{"formula": "gaseous Ru(iPrCp)", "case": "name: (isopropylcyclopentadienyl)ruthenium", "xc": "ωB97M-V//ωB97X-D3(BJ)", "remark": "a ground state's spin is unsure", "proportion of Ru 5s character in the extra electron's orbital in the optimised anion structure [%]": 79, "residual weight of the relaxed anion's extra-electron orbital after projecting out the occupied free-atom shells [%]": 16, "root-mean-square orbital radius r_rms of the excess electron (relaxed anion) [Å]": 2.7}
{"formula": "Cu2La", "sg": "P6/mmm, hexagonal", "xc": "r2SCAN + Boltzmann transport with electron-phonon scattering", "remark": "this method missed its lab check on Hall coefficients for a constant mean free path", "initial slope dρ_H/dB of the ordinary Hall resistivity for B ∥ a at 295 K (negative if electron-like) [×10⁻¹⁰ m³/C]": -0.464, "normal Hall coefficient at 295 K in a weak magnetic field parallel to c (negative for n-type conduction) [×10⁻¹⁰ m³/C]": -1.00, "directionally averaged low-field Hall coefficient R_0 at T = 295 K [×10⁻¹⁰ m³/C]": -0.644, "phonon-limited μ_H at 295 K (from directional averages) [cm² V⁻¹ s⁻¹]": 3.4}